DFT results

[r²SCAN+rVV10] In₄Se₃S (010) surface in No. 31, terminated by 2 In over 2 Se: surface energy = 0.1 J/m2